DFT results

Within r2SCAN, a Ni-on-vanadium substitution in trirutile Ta2VO6 (1 in 4) (remark: not the ground state) is found to have a net spin moment of the cell of 10.96 μB and a largest spin moment on one atom of 2.205 μB.
Within LDA, a Pt-on-Pd substitution (site 1 of 3) in Ca6Pd5 (C2/m) (1 in 15) (remark: doubtful: it includes the strain energy of another functional's geometry) is found to have a substitution energy of -0.6 eV.
A Ge-on-Sb substitution in Nb2CSb (R-3m) (1 in 13) was studied in BLYP, where its density of states within about 0.4 eV of the Fermi level equals 0.674 states/eV per atom.
Within HSE06, a (100)-oriented HfV2P surface (Cmcm) (8.3 Å film) (remark: doubtful: it includes the strain energy of another functional's geometry) is found to have a surface energy of 2.8 J/m2.
Within r2SCAN+SOC, an In-on-Al substitution in ZrNb2Al (P4/mmm) (1 in 8) is found to have a density of states within about 0.4 eV of the Fermi level of 0.892 states/eV per atom.
YZnSbO (P4/nmm) was studied in PBEsol, where its volume equals 19 Å³/atom.
MgAl2Se3S (Cm) was studied in PBEsol, where its shear modulus (Hill average) equals 18.48 GPa, its Young's modulus (Hill average) equals 48.02 GPa, its highest zone-centre vibration of the computed cell equals 437.1 cm⁻¹, its energy of mixing from MgAl2Se4 and MgAl2S4 in the I-42m structure equals 3.884 meV/atom, its Poisson's ratio (Hill average) equals 0.300 and its longitudinal speed of sound in a polycrystal equals 4.330 km/s.
a (100)-oriented SrMgGe surface (Pnma) (3.9 Å film) was studied in r2SCAN (remark: doubtful), where its work function equals 3.0 eV.
A Si-on-P substitution (site 2 of 4) in InGa3P3As (Cm) (1 in 12) was studied in r2SCAN (remark: doubtful), where its substitution energy equals 1.9 eV.
A Ti-on-Y substitution in Y2Si2O7 (P2_1/m) (1 in 8) was studied in r2SCAN, where its net spin moment of the cell equals 1 μB and its largest spin moment on one atom equals 0.781 μB.
BaMgAsF (P4/nmm) was studied in r2SCAN, where its energy of formation equals -2.3 eV/atom.
Within LDA, a sheet of Zr3TaSe7Te (Cm) (1 layer) (remark: doubtful) is found to have a work function of 5.2 eV.
A Cd-on-Bi substitution in skippenite (Bi2Se2Te) (R-3m) (1 in 14) was studied in r2SCAN+rVV10, where its substitution energy equals 0.3 eV.
A neutral Mo-on-Pt antisite in Mo6PtNi (P4/mmm) (32-atom cell) was studied in HSE03, where its density of states within about 0.4 eV of the Fermi level equals 0.761 states/eV per atom.
The (0001) surface of EuOF (R-3m) (6.4 Å film) was studied in r2SCAN, where its electron affinity equals 5.7 eV.
A thin (001)-oriented layer of AuAgIn (about 9 Å thick, with Ni for the outermost Au) was studied in PBEsol (remark: doubtful), where its density of states within about 0.2 eV of the Fermi level equals 0.570 states/eV per atom.